DFT results

Crystal & Symmetry & Case & Method & Remark & Result \\
\hline
near-interfacial N_Si defect with H incorporated in Si$_{2}$N$_{2}$O-on-Si(001) & - & located in Si, interface 1 at a distance of 3.9 Å & HISS & one site in one model; an unsure charge correction; the same calculation in HSE06 missed its lab check & thermodynamic transition level ε(+2/+1) relative to the Si valence band maximum 0.24 eV \\
monoclinic ZrO$_{2}$ & P2$_{1}$/c, #14 & tantalum dopant on a zirconium site complexed with a chlorine dopant on an oxygen site, charge +1, spin 1/2, on the O site with 3 Zr at a mean 2.09 Å, about C1 symmetry, nucleus: Zr with 7 O at 2.04 to 2.32 Å, 4.0 Å from the atom with the most spin & DD-PBE0 on HSE06 geometries & - & atomic spin population (Voronoi partitioning) 0.019 electrons \\
monoclinic Ga$_{2}$O$_{3}$ & - & carbon dopant on an oxygen site, charge -1, spin 1/2, on the O site with 3 Ga at a mean 1.87 Å, about Cs symmetry, nucleus: Ga with 6 O at 1.94 to 2.12 Å, 3.43 Å from the atom with the most spin & DD-PBE0 on HSE06 geometries & - & e²qQ/h for ⁶⁹Ga 13.7 MHz; atomic spin population (Voronoi partitioning) 0.000 electrons \\
wurtzite AlN & P6$_{3}$mc, #186 & technetium dopant on an aluminum site, total magnetic moment 1 μB for q = +1 and 0 μB for q = 0 & HSE06 hybrid DFT & such values missed their lab check & Franck–Condon shift d$_{FC}$ in charge state +1, from the geometry of charge state 0 0.69 eV; Huang–Rhys factor for lattice relaxation after the charge-state change 0 → +1, evaluated in charge state +1 12; effective phonon frequency ħΩ for charge state +1 in the +1/0 configuration coordinate diagram 47 meV; Franck–Condon shift d$_{FC}$ in charge state 0, from the geometry of charge state +1 0.68 eV; Huang–Rhys factor for lattice relaxation after the charge-state change +1 → 0, evaluated in charge state 0 12; effective phonon frequency ħΩ for charge state 0 in the +1/0 configuration coordinate diagram 46 meV \\
amorphous HfO$_{2}$ on an amorphous Al$_{2}$O$_{3}$ substrate & - & O atom (bonded to 2 Al at 1.75 to 1.77 Å with an angle of 110°; 4.8 Å into the amorphous Al2O3 from the interface) in a stack & HSE06 ΔSCF & atoms' shifts narrowly missed their lab check; one small model of the interface & O 1s chemical shift from the average binding energy in the bulk-like region of the amorphous Al$_{2}$O$_{3}$ -0.46 eV \\
α-quartz SiO$_{2}$(10-10) with 7.6 vicinal silanols per nm² & - & etch step (*O)3SiF + HF(g) → (*O)2SiF2 + *OH (HF breaking the Si-O back bond), in-plane cell area of 1.31 nm² & HSE06-D3(BJ)//r²SCAN+rVV10 with a ωB97M-V cluster correction & r2SCAN+rVV10 missed its lab check on barriers; a lower path may exist & activation energy from the adsorbed state 1.92 eV; ΔE$_{TS}$ vs. isolated reactants 1.26 eV; E$_{a}$ (reverse) 1.59 eV \\
acetylacetone (enol) adsorbed on fluorinated hexagonal La2O3(0001), with 15.0 F per nm² & - & coverage 0.83 per nm², intact & r²SCAN+rVV10 & not checked against measurements; one of several forms of this termination; the surface is metastable, as it has a lower form & adsorption energy (negative if bound) -1.25 eV \\
clean amorphous InGaZnO$_{4}$ after addition of HCl at 1.7 nm⁻² & - & recoil ejection of Cl from the surface, Cl atom 0.61 Å below the topmost atom, with 1 Cl-Ga bond to the surface, recoil along the outward surface normal, 1.16 nm² cell, 0 K & r2SCAN meta-GGA & a learned potential made the glass; on a coarse k-mesh that may miss the band edges & calculated pre-recoil slab bandgap 1.83 eV \\
bare (110)-oriented molybdenum surface & - & O atom (bonded to C and Hf, and to Mo of the surface) of intact adsorbed Hf(MeCp)2Me(OMe), coverage = 0.65/nm2 & PBEsol ΔSCF on r²SCAN+rVV10 geometries & its lab check passed, but had no case like this; partly dissociated, with a bond stretched by over 18%; at best metastable, as a reacted form is lower & E$_{B}$(O 1s) (E$_{F}$ = 0, calibrated to one experimental line) 532.25 eV \\
cubic OsAl & Pm-3m, #221 & vacancy-mediated scandium diffusion, solute Sc substituted for Os plus an Os vacancy as the starting pair, whose minimum-energy configuration has Sc on the Al site, rich conditions bounded by the pure elements or by vacancies forming spontaneously, ignoring competing phases & r2SCAN meta-GGA & this method missed its lab check; an upper bound; diffusion in real samples may be far faster & activation energy of diffusion with equilibrium vacancies, Os-rich 4.11 eV; activation energy of diffusion with equilibrium vacancies, Al-rich 3.22 eV \\
interstitial O$_{2}$ molecule in a-InZnO with In:Zn = 1:2 & - & averaged over sites adjacent to voids, E$_{F}$ at the CBM, relative to O$_{2}$ gas & HSE06 hybrid DFT & a learned potential made the glass; not checked against measurements, and a related check on crystals missed; without dispersion & defect formation energy E^f[X^q] for q = 0 1.53 eV \\
amorphous In-Ga oxide (In:Ga = 1:1) & - & In atom (bonded to 6 O; 2.48 Å from the defect) at an O vacancy (charge +2; the missing O was bonded to 3 In and 1 Ga; nearest metals In at 2.0 Å, In at 2.1 Å, Ga at 2.3 Å, In at 2.5 Å and Ga at 3.3 Å) & LAK on r²SCAN geometries & such values missed their lab check, which had only other elements; a learned potential made the glass & C_Q(¹¹⁵In) -260 MHz \\
P42/nmc HfO$_{2}$ containing 6.25 cation% Y, 6.25 cation% Gd and compensating vacancies on 3.12% of O sites & - & fully relaxed, single Hf$_{28}$Y$_{2}$Gd$_{2}$O$_{62}$ SQS & HSE06 on r²SCAN+rVV10 geometries & not checked against measurements; the tetragonal cell is distorted, and is tetragonal only on average; 4f levels left out & calculated bandgap (counting any defect levels) 6.05 eV \\
α-Al$_{2}$O$_{3}$ & - & technetium dopant on an aluminum site, charge +1, spin 3/2, about C3 symmetry, nucleus: Al with 6 O at 1.82 to 2.01 Å, 2.86 Å from the atom with the most spin, mean of 3 alike & r²SCAN on HSE06 geometries & - & ²⁷Al quadrupolar coupling constant -2.47 MHz; atomic spin population (Voronoi partitioning) 0.003 electrons \\
amorphous HfO2 with 6.7 F per nm² & - & ligand transfer F* + CCl4 → Cl* + CFCl3, which hands Cl to a top Hf atom (originally bonded to 5 F and 1 O), 1.19 nm² cell & HSE06-D3(BJ)//r²SCAN+rVV10 & not checked against measurements; one patch of a glass that a learned potential made; the surface is metastable, as it has a lower form & pre-reaction adsorption energy, negative for a bound state -0.85 eV; ΔE (separated reactants → separated products) -0.05 eV; reaction energy from the separated reactants to the adsorbed products, before desorption -0.81 eV; product desorption energy 0.77 eV \\
bilayer PtS$_{2}$ in antiparallel alignment as it slides from the AbC AcB to the AbC BaC configuration & - & at 1 GPa vertical pressure, sites listed from the bottom up, capitals for anions & rev-vdW-DF2 & not checked against measurements & critical shear stress for interlayer sliding 781 MPa \\